| compound | space group | theory | absolute value of the spin polarization at EF [%] | energy advantage of parallel spin alignment over the best alternative arrangement [meV per magnetic atom] |
|---|---|---|---|---|
| LiMgTiWO6 | R3, rhombohedral | r2SCAN+rVV10 | 94 | 7 |